PBEsol on HSE06 geometries run on m-hafnium dioxide, (C_O + Cuᵢ) complex, charge 0, spin 1/2, on the O site with 4 Hf at a mean 2.20 Å, about C1 symmetry, nucleus: Cu with 1 C at 1.87 Å, 2 O at 1.91 to 1.98 Å and 3 Hf at 2.59 to 2.72 Å, part of the defect, 1.87 Å from the atom with the most spin (remark: transition-metal guests' couplings missed their lab check; much of the isotropic part may be the PAW potential's error; the orbital term is left out, and may be large) finished: A_iso(⁶³Cu) = -83.6 MHz